{"compound": "zirconium disilicide", "space_group": "Cmcm, no. 63", "system": "cleavage fracture on (010) planes, C49 phase (c < a < b setting), cleaved across a 1.53 Å interplanar gap, Si-terminated on both faces", "method": "RPBE on rescaled r²SCAN geometries", "remark": "not checked against measurements", "rigid work of separation (both faces together, unrelaxed) [J/m²]": 3.38, "peak traction (in rigid separation, estimated at r2SCAN's peak opening) [GPa]": 26.5}
{"compound": "dipalladium silicide", "space_group": "P6̄2m, no. 189", "system": "cleavage fracture on (101̄0) planes, isotypic with Fe₂P, fracture between layers 1.49 Å apart, one face exposing Pd and Si, the other exposing Pd", "method": "PBEsol on rescaled r²SCAN geometries", "remark": "not checked against measurements", "rigid work of separation (both faces together, unrelaxed) [J/m²]": 4.07, "peak traction (in rigid separation, estimated at r2SCAN's peak opening) [GPa]": 27.1}
{"compound": "aluminium antimonide", "space_group": "F4̄3m, no. 216", "system": "cleavage fracture on (100) planes, interlayer spacing 1.54 Å at the cut, Al termination on one face and Sb on the other", "method": "PBEsol on rescaled r²SCAN geometries", "remark": "not checked against measurements; may depend on the slab's thickness", "rigid work of separation (both faces together, unrelaxed) [J/m²]": 3.05}
{"compound": "IrAl3", "space_group": "P63/mmc", "system": "cleavage on the (0001) plane, Na3As-type structure, cut between atomic planes 1.24 Å apart, with Al outermost on both sides", "method": "PBEsol on rescaled r²SCAN geometries", "remark": "not checked against measurements", "rigid work of separation (both faces together, unrelaxed) [J/m²]": 3.34, "peak traction (in rigid separation, estimated at r2SCAN's peak opening) [GPa]": 23.0}